When polar orthorhombic (Pca21) ZrO2 with Mg on 3.12% of the cation sites and compensating vacancies on 1.56% of the O sites (clamped to the polar phase's (111) plane at 0% biaxial strain, in its own lowest orientation, one quasi-random Zr31MgO63 cell) is calculated with DFT-r2SCAN (remark: not checked against measurements), the total energy relative to the ferroelectric orthorhombic (Pca2_1) film is 0.0 meV per formula unit.
When HfO₂ with the monoclinic P21/c crystal structure (epitaxially strained to the (111) plane of the polar phase at +3% biaxial strain, in its own lowest-energy orientation) is calculated with r2SCAN+rVV10 (remark: not checked against measurements), the total energy relative to the ferroelectric orthorhombic (Pca2_1) film is -53.2 meV per formula unit.
When polar orthorhombic (Pca21) ZrO2 with Sr on 3.12% of the cation sites and compensating vacancies on 1.56% of the O sites (clamped to the polar phase's (001) plane at +1% biaxial strain, in its own lowest orientation, one quasi-random Zr31SrO63 cell) is calculated with HSE06 on r2SCAN+rVV10 geometries (remark: not checked against measurements), the total energy relative to the ferroelectric orthorhombic (Pca2_1) film is -5.7 meV per formula unit.
When ZrO₂ with the monoclinic P21/c crystal structure (epitaxially strained to the (001) plane of the polar phase at -1% biaxial strain, in its own lowest-energy orientation) is calculated with DFT-r2SCAN (remark: not checked against measurements), the total energy relative to the ferroelectric orthorhombic (Pca2_1) film is -42.0 meV per formula unit.
When Ge-doped monoclinic Hf₀.₅Zr₀.₅O₂ (P21/c) with 6.25% of cation sites substituted (epitaxial constraint: polar phase (111), biaxial strain +1%, orientation of lowest energy for this phase, 1 SQS, Hf₁₅Zr₁₅Ge₂O₆₄) is calculated with DFT (LDA) (remark: not checked against measurements; the monoclinic phase is strongly distorted), the total energy relative to the ferroelectric orthorhombic (Pca2_1) film is 47.7 meV per formula unit.
When antipolar orthorhombic (Pbca) HfO2 with Ca on 3.12% of the cation sites and compensating vacancies on 1.56% of the O sites (clamped to the polar phase's (111) plane at 0% biaxial strain, in its own lowest orientation, one quasi-random Hf31CaO63 cell) is calculated with DFT-PBEsol (remark: not checked against measurements), the total energy relative to the ferroelectric orthorhombic (Pca2_1) film is -13.9 meV per formula unit.
We ran DFT-PBEsol on t-ZrO₂:Ca (P42/nmc) with 3.12% Ca on the cation sublattice and 1.56% charge-compensating V_O on the O sublattice (epitaxial constraint: polar phase (111), biaxial strain -3%, orientation of lowest energy for this phase, 1 SQS, Zr₃₁CaO₆₃) (remark: the same calculation in r2SCAN+rVV10 missed its lab check; the tetragonal cell is distorted, and is tetragonal only on average) and found that its total energy relative to the ferroelectric orthorhombic (Pca2_1) film is -40.5 meV per formula unit.
When polar orthorhombic (Pca21) ZrO2 with Gd on 6.25% of the cation sites and compensating vacancies on 1.56% of the O sites (clamped to the polar phase's (001) plane at -2% biaxial strain, in its own lowest orientation, one quasi-random Zr30Gd2O63 cell) is calculated with DFT-PBEsol (remark: not checked against measurements), the total energy relative to the ferroelectric orthorhombic (Pca2_1) film is -24.0 meV per formula unit.
When HfO₂ (Pca2₁) doped with Ce at 6.25% of the cation sublattice (epitaxial constraint: polar phase (111), biaxial strain -2%, orientation of lowest energy for this phase, 1 SQS, Hf₃₀Ce₂O₆₄) is calculated with DFT-r2SCAN (remark: not checked against measurements), the total energy relative to the ferroelectric orthorhombic (Pca2_1) film is -0.4 meV per formula unit.
When the antipolar Pbca phase of Hf₀.₅Zr₀.₅O₂ with Ca substituted on 3.12% of the cation sites and 1.56% of the O sites vacant for charge compensation (epitaxial constraint: polar phase (001), biaxial strain -2%, orientation of lowest energy for this phase, 1 SQS, Zr₁₆Hf₁₅CaO₆₃) is calculated with DFT (LDA) (remark: not checked against measurements), the total energy relative to the ferroelectric orthorhombic (Pca2_1) film is -45.3 meV per formula unit.
When non-polar orthorhombic (Pbcn) HfO2 with Si on 6.25% of the cation sites (clamped to the polar phase's (111) plane at +2% biaxial strain, in its own lowest orientation, one quasi-random Hf30Si2O64 cell) is calculated with HSE06 on r2SCAN+rVV10 geometries (remark: not checked against measurements; the polar phase is strongly distorted), the total energy relative to the ferroelectric orthorhombic (Pca2_1) film is -19.6 meV per formula unit.
When Hf₀.₅Zr₀.₅O₂ (Pca2₁) doped with Si at 6.25% of the cation sublattice (epitaxial constraint: polar phase (001), biaxial strain -2%, orientation of lowest energy for this phase, 1 SQS, Hf₁₅Zr₁₅Si₂O₆₄) is calculated with DFT (LDA) (remark: not checked against measurements), the total energy relative to the ferroelectric orthorhombic (Pca2_1) film is -0.9 meV per formula unit.
We ran DFT-r2SCAN on monoclinic (P21/c) Hf0.5Zr0.5O2 with Sc on 6.25% of the cation sites and compensating vacancies on 1.56% of the O sites (clamped to the polar phase's (001) plane at +2% biaxial strain, in its own lowest orientation, one quasi-random Hf15Zr15Sc2O63 cell) (remark: not checked against measurements) and found that its total energy relative to the ferroelectric orthorhombic (Pca2_1) film is -87.2 meV per formula unit.
We ran r2SCAN+rVV10 on tetragonal P42/nmc ZrO₂ with Ge substituting 6.25% of the cations (epitaxial constraint: polar phase (001), biaxial strain -2%, orientation of lowest energy for this phase, 1 SQS, Zr₃₀Ge₂O₆₄) (remark: this method missed its lab check) and found that its total energy relative to the ferroelectric orthorhombic (Pca2_1) film is -25.4 meV per formula unit.
When O-deficient, Sc-doped monoclinic ZrO₂ (P21/c), 6.25% of cation sites holding Sc and 1.56% of O sites empty for charge neutrality (epitaxial constraint: polar phase (111), biaxial strain -1%, orientation of lowest energy for this phase, 1 SQS, Zr₃₀Sc₂O₆₃) is calculated with DFT-r2SCAN (remark: not checked against measurements; the monoclinic phase is strongly distorted), the total energy relative to the ferroelectric orthorhombic (Pca2_1) film is 9.5 meV per formula unit.
When ZrO₂ (Pca2₁) doped with Ce at 6.25% of the cation sublattice (epitaxial constraint: polar phase (001), biaxial strain -1%, orientation of lowest energy for this phase, 1 SQS, Zr₃₀Ce₂O₆₄) is calculated with DFT-r2SCAN (remark: not checked against measurements), the total energy relative to the ferroelectric orthorhombic (Pca2_1) film is 0.0 meV per formula unit.
When Ti-doped monoclinic HfO₂ (P21/c) with 6.25% of cation sites substituted (epitaxial constraint: polar phase (001), biaxial strain -3%, orientation of lowest energy for this phase, 1 SQS, Hf₃₀Ti₂O₆₄) is calculated with HSE06 on r2SCAN+rVV10 geometries (remark: not checked against measurements), the total energy relative to the ferroelectric orthorhombic (Pca2_1) film is -65.3 meV per formula unit.
When polar orthorhombic (Pca21) ZrO2 with Ba on 3.12% of the cation sites and compensating vacancies on 1.56% of the O sites (clamped to the polar phase's (001) plane at -3% biaxial strain, in its own lowest orientation, one quasi-random Zr31BaO63 cell) is calculated with HSE06 on r2SCAN+rVV10 geometries (remark: not checked against measurements), the total energy relative to the ferroelectric orthorhombic (Pca2_1) film is -55.5 meV per formula unit.
We ran DFT-r2SCAN on t-Hf₀.₅Zr₀.₅O₂:Gd (P42/nmc) with 6.25% Gd on the cation sublattice and 1.56% charge-compensating V_O on the O sublattice (epitaxial constraint: polar phase (111), biaxial strain +3%, orientation of lowest energy for this phase, 1 SQS, Hf₁₅Zr₁₅Gd₂O₆₃) (remark: the same calculation in r2SCAN+rVV10 missed its lab check; the tetragonal cell is distorted, and is tetragonal only on average) and found that its total energy relative to the ferroelectric orthorhombic (Pca2_1) film is -3.4 meV per formula unit.
We ran r2SCAN+rVV10 on non-polar orthorhombic HfO₂ (space group Pbcn) doped with 6.25 cat.% Al and charge-balanced by oxygen vacancies on 1.56% of oxygen sites (epitaxial constraint: polar phase (001), biaxial strain -3%, orientation of lowest energy for this phase, 1 SQS, Hf₃₀Al₂O₆₃) (remark: not checked against measurements) and found that its total energy relative to the ferroelectric orthorhombic (Pca2_1) film is -14.1 meV per formula unit.
When polar orthorhombic (Pca21) Hf0.5Zr0.5O2 with La on 6.25% of the cation sites and compensating vacancies on 1.56% of the O sites (clamped to the polar phase's (111) plane at -1% biaxial strain, in its own lowest orientation, one quasi-random Hf15Zr15La2O63 cell) is calculated with DFT (LDA) (remark: not checked against measurements), the total energy relative to the ferroelectric orthorhombic (Pca2_1) film is 0.0 meV per formula unit.
We ran DFT-r2SCAN on the antipolar Pbca phase of Hf₀.₅Zr₀.₅O₂ with Mg substituted on 3.12% of the cation sites and 1.56% of the O sites vacant for charge compensation (epitaxial constraint: polar phase (001), biaxial strain +2%, orientation of lowest energy for this phase, 1 SQS, Zr₁₆Hf₁₅MgO₆₃) (remark: not checked against measurements) and found that its total energy relative to the ferroelectric orthorhombic (Pca2_1) film is -17.2 meV per formula unit.
We ran DFT (LDA) on Ti-doped monoclinic Hf₀.₅Zr₀.₅O₂ (P21/c) with 6.25% of cation sites substituted (epitaxial constraint: polar phase (111), biaxial strain +2%, orientation of lowest energy for this phase, 1 SQS, Hf₁₅Zr₁₅Ti₂O₆₄) (remark: not checked against measurements) and found that its total energy relative to the ferroelectric orthorhombic (Pca2_1) film is -18.0 meV per formula unit.
When Sr-doped polar orthorhombic HfO₂ (Pca2₁) with Sr on 3.12% of cation sites and charge-compensating vacancies on 1.56% of O sites (epitaxial constraint: polar phase (111), biaxial strain +3%, orientation of lowest energy for this phase, 1 SQS, Hf₃₁SrO₆₃) is calculated with DFT (LDA) (remark: not checked against measurements), the total energy relative to the ferroelectric orthorhombic (Pca2_1) film is 0.0 meV per formula unit.
We ran HSE06 on r2SCAN+rVV10 geometries on Ce-substituted Pbca Hf₀.₅Zr₀.₅O₂ (antipolar orthorhombic), Ce/(all cations) = 6.25% (epitaxial constraint: polar phase (001), biaxial strain -3%, orientation of lowest energy for this phase, 1 SQS, Hf₁₅Zr₁₅Ce₂O₆₄) (remark: not checked against measurements) and found that its total energy relative to the ferroelectric orthorhombic (Pca2_1) film is -82.0 meV per formula unit.
We ran r2SCAN+rVV10 on the antipolar Pbca phase of HfO₂ with Ba substituted on 3.12% of the cation sites and 1.56% of the O sites vacant for charge compensation (epitaxial constraint: polar phase (111), biaxial strain -1%, orientation of lowest energy for this phase, 1 SQS, Hf₃₁BaO₆₃) (remark: not checked against measurements) and found that its total energy relative to the ferroelectric orthorhombic (Pca2_1) film is -25.3 meV per formula unit.
We ran DFT (LDA) on monoclinic (P21/c) HfO2 with Mg on 3.12% of the cation sites and compensating vacancies on 1.56% of the O sites (clamped to the polar phase's (111) plane at +2% biaxial strain, in its own lowest orientation, one quasi-random Hf31MgO63 cell) (remark: not checked against measurements) and found that its total energy relative to the ferroelectric orthorhombic (Pca2_1) film is -16.1 meV per formula unit.
When t-Hf₀.₅Zr₀.₅O₂:Y (P42/nmc) with 6.25% Y on the cation sublattice and 1.56% charge-compensating V_O on the O sublattice (epitaxial constraint: polar phase (001), biaxial strain +3%, orientation of lowest energy for this phase, 1 SQS, Hf₁₅Zr₁₅Y₂O₆₃) is calculated with r2SCAN+rVV10 (remark: this method missed its lab check; the tetragonal cell is distorted, and is tetragonal only on average), the total energy relative to the ferroelectric orthorhombic (Pca2_1) film is 0.7 meV per formula unit.